According to r²SCAN, TaNb$_2$Ir in P4$_2$/mmc has a principal EFG component V$_{zz}$ at the Ir site of -4.04 ×10²¹ V/m², a η of the EFG at Ir of 0.52, a size of the Ir NMR quadrupolar coupling C$_Q$ of 79.7 MHz and a highest Ir NQR frequency of 41.6 MHz.
According to r²SCAN + spin-orbit coupling, Cu2MnTiS4 in I-42m has an orbital moment μ$_L$ of Mn with magnetisation parallel to [110] of 0.004 μB and an orbital moment μ$_L$ of Mn for spins parallel to the c axis of 0.005 μB.